First-principles data

Formula  Space group  System  Theory  Remark  Result  observed
zinc-blende GaAs  F-43m  neutral H interstitial, 32-atom cell, Ga-rich  r2SCAN  doubtful  E_form 2.03 eV  -
cubic Mo4GaS8  F-43m  (0 0 1) slab, slab thickness = 9.7 Å  PBEsol  -  near-Fermi-level density of states (DOS, window half-width ≈ 0.2 eV) 0.411 states/eV per atom; spin polarisation of the electronic states near the Fermi level -3.95 %; largest atomic spin magnetic moment 0.115 Bohr magnetons  -
monoclinic Al6P2As3Sb  Cm  -  PBE  -  longitudinal acoustic velocity (polycrystalline average) 5.960 km/s; transverse sound velocity v_t of the polycrystalline aggregate 3.385 km/s; θ_D from elastic constants 390.9 K  -
Ag5Pb2O6  P-31m  neutral Ag-on-Pb antisite, 26-atom cell  LDA  -  near-Fermi-level density of states (DOS, window half-width ≈ 0.4 eV) 0.242 states/eV per atom  -
tetragonal Si5C  I-4m2  As_C defect, 1 out of 5  LAK  -  near-Fermi-level density of states (DOS, window half-width ≈ 0.4 eV) 0.116 states/eV per atom  -
AgCu2Al3  P2/m  -  PET-OMAD-S (machine-learned potential)  -  average volume per atom 14.2 Å³/atom  -
CaFeP2O7  P-1  -  PBEsol  -  cell parameter a 6.434 Å; lattice parameter b 6.456 Å; c-axis length 6.593 Å  -
GaSb (gallium(III) antimonide)  -  -  PBE  -  K_0 45 GPa  bulk modulus 56.43 GPa
orthorhombic InGa3As4  Amm2  Hg_In defect, 1 out of 4  r2SCAN  -  energy of substitution 1.52 eV  -
HfPtSe2Te2  -  V_Te× defect (next to 1 Hf and 2 Pt) in a sheet, supercell size: 36 atoms  PBEsol  -  z_max − z_min of the atomic positions 3.670 Å; mean outward NN displacement Δr around the defect -0.077 Å; displacement d_max of the most displaced host atom 0.648 Å  -
HfSn  R-3m  (11-20) surface, 11.2 Å film  PET-MAD-S 1.6 (machine-learned potential)  -  surface energy 1.34 J/m²  -
tetragonal Cs2PdBr4 (cesium tetrabromopalladate)  P4/mmm  S_Br defect, 1 out of 16  SCAN  -  cell spin magnetic moment 1 Bohr magnetons; largest atomic spin magnetic moment 0.483 Bohr magnetons  -
monoclinic Sn2Si5Ge7  Cm  B_Si defect (site 3 of 3), 1 out of 10  PBEsol  doubtful: it relaxed to a cell whose proportions differ from the given one's by over 8%  energy of substitution 1.02 eV  -
IrNiSi2  Pmn21  (100) surface, 3.5 Å film  PBE  -  near-Fermi-level density of states (DOS, window half-width ≈ 0.2 eV) 0.708 states/eV per atom  -
monoclinic Sb4AsPS4  Cm  -  PBEsol  -  average volume per atom 22.8 Å³/atom  -
orthorhombic AgTlSe  Pnma  (0 1 0) slab, slab thickness = 4.7 Å  PBE  -  calculated energy band gap 0.97 eV  -